DFT results

Compound  Case  Method  Remark  Thermochemical threshold energy at 0 K [eV]
gas-phase ion-pair formation e⁻ + Se(iPr)Cl → SeCl⁻ + iPr⁺ + e⁻  -  B2GP-PLYP-D3(BJ)//ωB97X-D3(BJ)  not checked against measurements  7.48
gas-phase dissociative ionization e⁻ + ZrEtCl → ZrEt⁺ (rearranged) + Cl + 2 e⁻  -  ωB97M-V//ωB97X-D3(BJ)  not checked against measurements; a ground state's spin is unsure  11.05
dissociative electron capture by gaseous Ir(OH)$_3$ to form the Ir(OH)$_2$⁻ anion and neutral OH  -  r²SCAN-D4//ωB97X-D3(BJ)  not checked against measurements  1.58
gas-phase dissociative ionization e⁻ + MeN=CH2 → CH3NCH⁺ + H + 2 e⁻  parent molecule: N-methylmethanimine  ωB97M-V//ωB97X-D3(BJ)  -  10.35
gas-phase dissociative electron attachment e⁻ + 4-MeC6H4NH2 → C7H7⁻ (SMILES Cc1cc[c]cc1) + NH2  parent molecule: 4-methylaniline  r²SCAN-D4//ωB97X-D3(BJ)  not checked against measurements  3.34
gas-phase dissociative ionization e⁻ + Zn(SiMe3)2 → Zn(SiMe3) + SiMe3⁺ + 2 e⁻  -  B2GP-PLYP-D3(BJ)//ωB97X-D3(BJ)  not checked against measurements  8.82
reaction RuH$_2$(PF$_3$)$_3$(g) + e⁻ → RuH$_2$(PF$_3$)$_2$(g) + PF$_3$⁺(g) + 2e⁻  -  PBE0-D3(BJ)//ωB97X-D3(BJ)  not checked against measurements  13.07
the gas-phase dissociative electron attachment e⁻ + TaI4 → TaI3⁻ + I  -  r²SCAN-D4//ωB97X-D3(BJ)  not checked against measurements  1.26